Calculated properties

Crystal  Symmetry  Case  Functional  Remark  Result
BN  Fmm2  (010) biaxial strain, ε_∥ = +2%, ε_⊥ = 0  rev-vdW-DF2  doubtful: two programs disagree under rev-vdW-DF2  E_strain 22.54 meV/atom
2H-GaP  -  +1% equibiaxial strain in (112̄0)  LDA  -  E_strain 2.415 meV/atom; average in-plane normal stress (+ tensile, − compressive) 1.938 GPa
YP5  P21/m  +1.6% uniaxial strain along [010], other dimensions held  GGA-PBEsol  -  E_strain 2.628 meV/atom; uniaxial stress (+ tensile, − compressive) 2.669 GPa
In₅AlAs₆  P3m1  ε_[11̄00] = -0.75%, uniaxial  r²SCAN  -  E_strain 0.398 meV/atom; uniaxial stress (+ tensile, − compressive) -0.618 GPa
TiAu₄  I4/m  ε_[100] = +0.75%, uniaxial  MACE-MPA-0 (machine-learned potential)  -  E_strain 0.239 meV/atom; uniaxial stress (+ tensile, − compressive) 0.588 GPa
tetragonal PbTiO₃  P4mm  ε_[100] = +1%, uniaxial  GGA-PBEsol  -  E_strain 0.486 meV/atom; uniaxial stress (+ tensile, − compressive) 1.278 GPa
zinc-blende MgSe  F-43m  +1.6% biaxial strain in the (001) plane, other dimensions held  vdW-DF-C09  -  E_strain 4.345 meV/atom; average in-plane normal stress (+ tensile, − compressive) 1.552 GPa
NaCl-type CdS  -  +0.5% equibiaxial strain in (110)  rVV10  -  E_strain 0.410 meV/atom; average in-plane normal stress (+ tensile, − compressive) 0.620 GPa
Cd₄HgS₃Te₂  R3m  [112̄0]–[11̄00] shear strain: +6.75%  r²SCAN  -  E_strain 7.261 meV/atom; shearing stress 1.200 GPa
In₂AlN₃  P3̄m1  +2.4% equibiaxial strain in (0001)  GGA-PBEsol  -  E_strain 16.94 meV/atom; average in-plane normal stress (+ tensile, − compressive) 9.941 GPa
WSe₃  Pm3̄m  +1.6% equibiaxial strain in (001)  PET-OMAD-S (machine-learned potential)  -  E_strain 9.233 meV/atom; average in-plane normal stress (+ tensile, − compressive) 2.978 GPa
Ge2Si  Imm2  -4.5% uniaxial strain along [001], other dimensions held  r²SCAN  -  E_strain 20.66 meV/atom; uniaxial stress (+ tensile, − compressive) -6.690 GPa
chalcopyrite ZnGeAs₂  -  ε_[100] = -2%, uniaxial  GGA-PBEsol  -  E_strain 1.999 meV/atom; uniaxial stress (+ tensile, − compressive) -1.405 GPa
ZnCd₄SSe₄  Imm2  [100]–[010] shear strain: +1.5%  Stillinger-Weber (force field)  -  E_strain 0.496 meV/atom; shearing stress 0.407 GPa
ordered Hf₀.₅Ti₀.₅Au  P4mm  (001) biaxial strain, ε_∥ = -2.25%, ε_⊥ = 0  PET-MAD-S 1.6 (machine-learned potential)  -  E_strain 17.96 meV/atom; average in-plane normal stress (+ tensile, − compressive) -7.457 GPa
ordered In₀.₅Ga₀.₅Te  I4/mcm  ε_[100] = -1%, uniaxial  GGA-PBEsol  -  E_strain 0.347 meV/atom; uniaxial stress (+ tensile, − compressive) -0.394 GPa
LaYO₃  P3̄m1  ε_[0001] = -1%, uniaxial  r²SCAN  -  E_strain 0.586 meV/atom; uniaxial stress (+ tensile, − compressive) -1.090 GPa
zircon (ZrSiO₄)  -  +1.5% equibiaxial strain in (110)  GGA-PBEsol  -  E_strain 4.777 meV/atom; average in-plane normal stress (+ tensile, − compressive) 4.637 GPa
PbCdSn₂Se₄  P2/m  ε_[100] = -1.5%, uniaxial  GGA-PBEsol  -  E_strain 0.885 meV/atom; uniaxial stress (+ tensile, − compressive) -0.723 GPa
ordered Si₀.₅Sn₀.₅  P6̄m2  -0.8% equibiaxial strain in (0001)  SOGGA11  -  E_strain 1.711 meV/atom; average in-plane normal stress (+ tensile, − compressive) -1.141 GPa
In4GaPAs4  Imm2  -2.4% uniaxial strain along [010], other dimensions held  GGA-PBEsol  -  E_strain 5.133 meV/atom; uniaxial stress (+ tensile, − compressive) -2.654 GPa
La2Rh2Ag  P2/m  +2.4% biaxial strain in the (001) plane, other dimensions held  PET-MAD-S 1.6 (machine-learned potential)  -  E_strain 13.25 meV/atom; average in-plane normal stress (+ tensile, − compressive) 3.596 GPa
ZrSe₃  P2₁/m  ε_[010] = -1%, uniaxial  optPBE-vdW  -  E_strain 0.905 meV/atom; uniaxial stress (+ tensile, − compressive) -1.130 GPa
Co₄AlIn₂Ge  Pmmm  +1.5% equibiaxial strain in (001)  CHGNet 0.3.0 (machine-learned potential)  -  E_strain 3.696 meV/atom; average in-plane normal stress (+ tensile, − compressive) 2.994 GPa
CuAgZnSiSTe₃  P1  +1.6% equibiaxial strain in (001)  MACE-MPA-0 (machine-learned potential)  -  E_strain 1.933 meV/atom; average in-plane normal stress (+ tensile, − compressive) 0.711 GPa
ilmenite-type ZnSnO₃  -  ε_[0001] = +1.2%, uniaxial  GGA-PBEsol  -  E_strain 0.863 meV/atom; uniaxial stress (+ tensile, − compressive) 2.025 GPa
AlSb  P42/mnm  -1% uniaxial strain along [110]  GGA-PBEsol  -  E_strain 0.456 meV/atom; uniaxial stress (+ tensile, − compressive) -0.449 GPa
Nb₂FePtSn₂  I4̄2d  +3% equibiaxial strain in (100)  r²SCAN+rVV10  -  E_strain 29.87 meV/atom; average in-plane normal stress (+ tensile, − compressive) 8.247 GPa
wurtzite Si₀.₅Ge₀.₅  P6₃mc  [112̄0]–[0001] shear strain: +2.4%  Tersoff (force field)  -  E_strain 1.960 meV/atom; shearing stress 1.226 GPa
In2GeTe  I-42d  +1.6% biaxial strain in the (001) plane  GGA-PBEsol  -  E_strain 2.688 meV/atom; average in-plane normal stress (+ tensile, − compressive) 0.811 GPa
ordered Ge₀.₄Sn₀.₆  R3m  +4.5% equibiaxial strain in (0001)  SG4  -  E_strain 35.67 meV/atom; average in-plane normal stress (+ tensile, − compressive) 4.128 GPa
BiCuSeO  P4/nmm  +0.75% equibiaxial strain in (001)  GGA-PBEsol  -  E_strain 0.820 meV/atom; average in-plane normal stress (+ tensile, − compressive) 1.027 GPa